r2SCAN run on YAuOS (Cmme) finished: electron effective mass = 1.60 electron masses
TM run on AlGa3BP5 (No. 160) finished: electron effective mass = 0.23 electron masses
rSCAN run on AlCuSSe (No. 9) finished: electron effective mass = 0.19 electron masses
LDA run on Li2NaAsBr6 (No. 148) (remark: doubtful) finished: electron effective mass = 0.97 electron masses